First-principles data

When the aqueous cleavage of the Si-N bond of Si(OPO(OH)2)(OH)2-NHSiH3 (a cluster model of nitride in phosphoric acid) by H3PO4 (3 further explicit waters, etchant at 1 mol/L, associative path) is calculated with B3LYP-D4/C-PCM (remark: this method missed its lab check; ωB97M-V's Si-N barriers are far below those from measured etch rates), the Gibbs free energy rise ΔG (25 °C, between the two barrier-defining points of ωB97M-V) is 22.1 kJ mol⁻¹. When the reaction [C2H3O2]* + MoO2Cl2 → Cl* + [C2H3O2]MoO2Cl at a full inhibitor layer of acetic acid (bound by AcOH + OH* → C2H3O2* + H2O; 0.7 per nm²) on methylated a-SiO<sub>2</sub> (SiOCH model) with 2.8 Si-CH<sub>3</sub> and 1.4 OH per nm² (1.45 nm² cell) is calculated with rev-vdW-DF2//r²SCAN+rVV10 (remark: not checked against measurements; an unconfirmed saddle; one patch of a glass that a learned potential made; the slab may have a lower form), the saddle-point energy relative to the isolated reactants is 0.88 eV and the activation energy E<sub>a</sub> referenced to the adsorbed state is 1.31 eV. We ran rev-vdW-DF2 on Cl-adatom-covered β-Mo<sub>2</sub>N(001) (Mo/N-terminated) (1.08 nm² cell) and found that its Φ at 0.9 adsorbates per nm² is 4.36 eV, its adsorbate Bader charge, averaged over the adlayer, at 0.9 adsorbates/nm² is -0.61 e, its Φ at 3.7 adsorbates per nm² is 4.84 eV, its adsorbate Bader charge, averaged over the adlayer, at 3.7 adsorbates/nm² is -0.58 e, its Φ at 5.6 adsorbates per nm² is 5.05 eV and its adsorbate Bader charge, averaged over the adlayer, at 5.6 adsorbates/nm² is -0.57 e. When CH<sub>3</sub>C(O)OOH + SiH(OH)<sub>2</sub>(SiH<sub>3</sub>) → CH<sub>3</sub>COOH + SiH(OH)<sub>2</sub>(OSiH<sub>3</sub>) (in water) (undissociated molecules at 1 mol/L in pure water, no explicit solvent) is calculated with LC-ωPBE-D3(BJ)/SMD//B3LYP-D4 (remark: checked against only a few measurements), the ΔG of reaction (25 °C) is -541.3 kJ mol⁻¹. We ran ωB97M-V//ωB97X-D3(BJ) on gaseous SnCl2(C2H4) (name: dichloro(ethylene)tin) and found that its energy change on structural relaxation of the cation after vertical ionization is -0.52 eV and its energy change of the anion on relaxation from the neutral geometry (anion consists of weakly bound fragments) is -0.80 eV. When Pd solute at the (10-12)[1-210] symmetrical tilt grain boundary in hcp Ru (substituting on the most compressed Ru site, one solute atom per 0.69 nm²) is calculated with DFT (r2SCAN) (remark: this method missed its lab check), the E<sub>seg</sub> vs. substitutional solute in bulk Ru (E<sub>seg</sub> < 0: segregation favored) is 0.01 eV. We ran harmonic transition-state theory on rev-vdW-DF2 on CH<sub>2</sub>NH(ads) → CHNH(ads) + H(ads) on the Rh(111) surface (remark: this method missed its lab check on barriers) and found that its log10 of the forward rate constant in s⁻¹ at 200 °C is 9.6, its log10 of the forward rate constant in s⁻¹ at 300 °C is 10.2, its log10 of the forward rate constant in s⁻¹ at 400 °C is 10.7, its log₁₀(k_−1/s⁻¹), reverse step, per site with θ = 1 for each reacting adsorbate, T = 300 °C is 6.8 and its log10 γ at 300 °C, γ = reaction probability per gas-surface collision is 0.0. We ran LC-ωPBE-D3(BJ)/SMD//B3LYP-D4 on the aqueous cleavage of the Ge-Si bond of Ge(SiH3)(OH)2-SiH3 (a cluster model of SiGe) by OH⁻ with N(CH3)4⁺ (3 further explicit waters, etchant at 1 mol/L, its parts already together, associative path) (remark: this method missed its lab check; the change with temperature is unreliable; ωB97M-V's barriers for Ge and SiGe are far above those from measured etch rates) and found that its log₁₀(k<sub>TST</sub>/s⁻¹) per bond (80 °C, [preassociated etchant] = 1 M) is -0.5. We ran HSE06-D3//r²SCAN+rVV10 on SiMe3(OH) adsorbed on hydroxylated monoclinic ZrO2(-111), with 4.5 bridging OH per nm² (coverage 0.75 per nm², reacted: split into SiC3H9O (on Zr) and H (on O), 1 O-H bond opened) (remark: not checked against measurements; other products may be lower) and found that its reactive chemisorption energy, gas-phase reference (negative = exothermic) is -1.89 eV. We ran LAK on r²SCAN geometries on the 24 Zn atoms in low-density amorphous InGaZnO<sub>4</sub> (5.24 g/cm³) (defect-free, quenched sample 3) (remark: such values missed their lab check; a learned potential made the glass) and found that its average absolute nuclear quadrupole coupling constant C_Q of ⁶⁷Zn across all sites is 30.0 MHz and its average absolute nuclear quadrupole coupling constant (C_Q) of ⁶⁷Zn for the 21 sites with 4-fold oxygen coordination is 28.3 MHz. When gaseous SbHMe⁻ (singlet, anion of: hydrido(methyl)antimony) is calculated with ωB97X-D3(BJ), the distance from the antimony centre to a ligand hydrogen atom is 1.726 Å, the r(Sb-C) is 2.203 Å and the C–Sb–H interatomic angle is 93 deg. When thermal ABC-type ALD of MoSi<sub>2</sub> (A = MoBr<sub>4</sub>, B = Si<sub>2</sub>Cl<sub>6</sub>, C = H<sub>2</sub>) on Si-terminated tetragonal MoSi<sub>2</sub>(112) (doses: 10 Pa for 2 s then 100 Pa for 10 s then 100 Pa for 10 s, with 5 s purges) is calculated with a mean-field microkinetic model on optB88-vdW//rev-vdW-DF2 (worse than guessing on published processes) (remark: this model missed its lab check; growth from the precursor alone may be false; self-limited growth, off the film's composition), the net Mo atom uptake per ALD cycle at 400 °C is 0.69 atoms/nm² and the net Si atom uptake per ALD cycle at 400 °C is 0.00 atoms/nm². When Ti(HBr)(NH<sub>2</sub>)Br on the mixed nitrogen/titanium-terminated TiN (100) surface is calculated with optB88-vdW//rev-vdW-DF2 (remark: the same calculation in rev-vdW-DF2 missed its lab check; some starts fell apart, so it may be short-lived), the formation energy referenced to solid Ti and gas-phase HBr, NH<sub>3</sub> and H<sub>2</sub> is -3.63 eV. When the aqueous cleavage of the Ge-H bond of GeH3-H by HF (3 further explicit waters, etchant at 1 mol/L, direct path with no adduct) is calculated with DLPNO-CCSD(T)/CBS//B3LYP-D4 plus ωB97M-V/SMD solvation (remark: this method missed its lab check; ωB97M-V's barriers for Ge and SiGe are far above those from measured etch rates), the free energy of activation ΔG<sub>act</sub> (25 °C, max. rise from reactants or any prior minimum) is 161.9 kJ mol⁻¹ and the log10(k<sub>Eyring</sub>/s⁻¹) per bond at 25 °C with 1 mol/L etchant is -15.6. We ran PBE0-D3(BJ) on r²SCAN+rVV10 geometries on one H2 molecule in amorphous HfSiO4 (at one cell's bottleneck, in a ring of 2 Hf, 4 Si and 6 O atoms, centred 1.89 Å from the nearest atom of the undisturbed glass, closest contact H to O 2.26 Å) (remark: not checked against measurements; a learned potential made the glass) and found that its permeation energy barrier ΔE<sub>perm</sub> (top of the easiest pathway through the glass, with the free gas as zero) is 0.69 eV and its diffusion barrier (highest point on the lowest-barrier path through the glass, relative to the lowest-energy site) is 0.80 eV. When O-vacancy defect near the interface of an amorphous Al<sub>2</sub>O<sub>3</sub> film on amorphous InGaZn<sub>4</sub>O<sub>7</sub> (0.2 Å into the amorphous Al2O3 from interface 1, at a site bonded to 1 Al + 1 Ga + 2 Zn, Fermi level at the VBM of amorphous InGaZn4O7, against O2 molecules) is calculated with DFT (r2SCAN) (remark: one site in one model; a nearby site is lower; a lower state of another sort isn't counted; not converged with the cell's size; a lower structure may be missing; not checked against measurements), the formation energy (q = +2) is 1.60 eV. When the point defect Ga<sub>Ge</sub> in Ge is calculated with hybrid DFT (HSE06) (remark: this method missed its lab check), the highest stable charge state is 0.00 e and the q<sub>min</sub> (lowest stable charge state) is -1 e. We ran r²SCAN+rVV10 on Mo adatom on a free-standing 1H-MoSe<sub>2</sub> monolayer containing a single top-layer Se vacancy (remark: this method missed its lab check) and found that its E<sub>ads</sub> at the most favorable site, referenced to the isolated atom, positive for binding is 3.76 eV, its energy of the Mo atom at its global minimum site, bulk Mo as reference is 2.23 eV and its relative energy of the deepest site (zero: adatom on pristine sheet) is -2.79 eV. When interstitial H in amorphous In-Ga-Zn oxide (In:Ga:Zn = 3:2:1) (174-atom sample no. 5) is calculated with hybrid DFT (HSE06) (remark: a learned potential made the glass; the activation energy is too high, to judge by measurements), the long-range diffusion barrier relative to the most stable site, q = +1 is 1.02 eV. When the process CoCl(CO)<sub>2</sub>(g) + e⁻ → Co(CO)<sub>2</sub>(g) + Cl⁺(g) + 2e⁻ is calculated with r²SCAN-D4//ωB97X-D3(BJ) (remark: not checked against measurements; the double hybrid and the other functionals disagree), the thermodynamic threshold energy at 0 K is 16.92 eV. When an In atom (with a share of the trapped electrons; neighbours O at 2.05, 2.19, 2.28 and 2.57 Å; nearest metal Ga at 2.56 Å; 3.24 Å from the defect) at interstitial H (charge -1; as a hydroxyl; nearest metals In at 2.7 Å, In at 2.7 Å, In at 2.7 Å, Ga at 2.8 Å and In at 3.2 Å) in a-InGaO (In:Ga = 3:1) is calculated with HSE06 on r²SCAN geometries (remark: such values missed their lab check, which had only other elements; a learned potential made the glass; metals trap two of the electrons, and in HSE06 such forms are almost never as stable as charge +1; includes a lasting rearrangement of the glass), the ¹¹⁵In nuclear quadrupole coupling constant (C_Q) is -548 MHz and the quadrupolar asymmetry parameter η<sub>Q</sub> is 0.22. We ran RPBE ΔSCF on r²SCAN+rVV10 geometries on a C atom (bonded to 3 H and Si; C-Si 1.91 Å) of intact adsorbed SiMe3(NHSiMe3) on Ir(111), with a quarter layer of O in fcc hollows (2×2) (coverage 0.98 per nm²) (remark: not checked against measurements) and found that its core-level C 1s binding-energy shift (relative to C bonded to 3 H and Si in gaseous SiMe3(NHSiMe3), after adding the adsorbate-free surface's work function) is -0.96 eV. We ran r²SCAN with HSE06 band edges on the point defect Ir<sub>Si</sub> in 4H-SiC (on the 2b site with 4 C neighbours at a mean 1.89 Å, with the pure elements as reservoirs) (remark: not checked against measurements) and found that its defect formation enthalpy with the Fermi energy at midgap is 4.45 eV and its most stable charge state with the Fermi level at midgap is 1 e. We ran a collision-limit estimate on r²SCAN-D4//PBE0-D3(BJ) on the gas-phase reaction Rh(acac)(C4H6) → Rh(acac) + butadiene (C4H6: butadiene, acac: acetylacetonato) (remark: not checked against measurements; a ground state's spin is unsure) and found that its upper limit of log10 k∞ (k∞ in s⁻¹) at 200 °C is -15.9, its upper limit of log10 k∞ (k∞ in s⁻¹) at 300 °C is -9.7 and its upper limit of log10 k∞ (k∞ in s⁻¹) at 400 °C is -5.3. We ran ωB97M-V/C-PCM//B3LYP-D4 on the Si-N bond-breaking reaction in wet etching of silicon nitride by aqueous H<sub>3</sub>PO<sub>4</sub> plus H<sub>3</sub>O⁺ (cluster model Si(NHSiH<sub>3</sub>)<sub>2</sub>(OH)-NHSiH<sub>3</sub>) (3 further explicit waters, etchant at 1 mol/L, its parts already together, an alternative to the lowest path found, associative path) (remark: this method missed its lab check; ωB97M-V's Si-N barriers are far below those from measured etch rates) and found that its free energy of activation ΔG<sub>act</sub> (25 °C, max. rise from reactants or any prior minimum) is 43.2 kJ mol⁻¹. We ran PBEsol on HSE06 geometries on a C<sub>O</sub>-N<sub>O</sub> pair in monoclinic HfO<sub>2</sub> (charge +2, spin 1/2, on the O site with 3 Hf at a mean 2.08 Å and the O site with 3 Hf at a mean 2.08 Å, about C1 symmetry, nucleus: Hf with 6 O at 2.03 to 2.21 Å and 1 N at 2.37 Å, 3.5 Å from the atom with the most spin) and found that its Voronoi spin population of the atom is 0.023 electrons. We ran DFT (r2SCAN) on vacancy-compensated Sc-doped Pca2₁ ZrO<sub>2</sub>, Sc on 18.8% of cation sites and vacancies on 4.69% of O sites (stress-free, one quasi-random Zr26Sc6O61 cell) (remark: not checked against measurements; a more distorted form of the stress-free polar phase is lower) and found that its a-axis lattice parameter is 5.225 Å, its b-axis lattice parameter is 5.067 Å and its lattice parameter c is 5.121 Å. When the point defect Ga<sub>Ti</sub> in rutile TiO<sub>2</sub> (with the pure elements as reservoirs) is calculated with rev-vdW-DF2 with HSE06 band edges (remark: not checked against measurements), the defect formation enthalpy with the Fermi energy at midgap is 4.45 eV and the most stable charge state with the Fermi level at midgap is -1 e. We ran scalar-relativistic r²SCAN on an isolated pair of neutral Si and Tc atoms (lowest electronic state found, spin-unrestricted) and found that its 2M_S at R = 1.8 Å is 3. We ran r²SCAN+rVV10 on Sc-doped wurtzite AlN (41.7% of cations replaced), dopants in full columns along [0001] (stress-free, Al28Sc20N48 cell, uniform polarization reversal through the layered hexagonal structure) and found that its spontaneous polarization P<sub>s</sub> (half the switched charge along c) is 100.3 μC/cm², its average displacement of the anions with respect to the cations is 0.967 Å and its effective charge of an anion over its travel is -3.04 e. We ran ωB97M-V//ωB97X-D3(BJ) on the unimolecular decomposition of isolated SiH<sub>3</sub>OO⁺ to O and a rearranged SiH<sub>3</sub>O⁺ ion (parent molecule: silylperoxyl radical) (remark: not checked against measurements; the ion is at best metastable) and found that its ΔE of dissociation at 0 K is -0.61 eV. When NiLuGe<sub>3</sub> [Cmmm] (r2SCAN structure, axes c < a < b) is calculated with PBEsol + Boltzmann transport with a constant mean free path (remark: not checked against measurements), the transverse ordinary magnetoresistance Δρ/ρ<sub>0</sub> (three-axis mean, B × mean free path = 100 T·nm) is 2.6 %, the transverse ordinary magnetoresistance Δρ/ρ<sub>0</sub> (three-axis mean, B × mean free path = 1000 T·nm) is 66 %, the longitudinal orbital MR (three-axis average, field × mean free path = 100 T nm) is 0.90 % and the longitudinal orbital MR (three-axis average, field × mean free path = 1000 T nm) is 16 %.